1. barium holmium zinc oxide (BaHo2ZnO5) (space group Pnma): DFT (r2SCAN) Vzz(Ba) 11.4 ×10²¹ V/m², EFG asymmetry parameter η at the Ba site 0.11, magnitude of CQ(Ba) 65.2 MHz, highest ν_NQR(Ba) 32.7 MHz, Vzz(Zn) 4.67 ×10²¹ V/m², EFG asymmetry parameter η at the Zn site 0.11